At the PBEsol level, a neutral missing rhodium atom in RhFe5 [P-3m1, No. 164] (supercell size: 36 atoms) shows an avg. 1NN radial relaxation around the defect (+ outward, − inward) of -0.124 Å and a largest displacement of a host atom of 0.124 Å. According to r2SCAN, AuNiLa2Mg4(0 1 0) surface [Amm2, No. 38] (11.0 Å thick film) has a surface energy per unit area of 0.98 J/m^2. According to HSE06, Co4ZrP2(0 0 1) surface [P4_2/mnm, No. 136] (8.7 Å thick film) has a net magnetization of 0.88 μ_B/atom. At the HSE03 level, a substitutional hafnium impurity at the scandium site (12-fold site) in Sc4O [Pm-3m, No. 221] (site fraction 1/32) shows an electronic density of states near the Fermi level (within about 0.4 eV) of 1.224 states/eV per atom.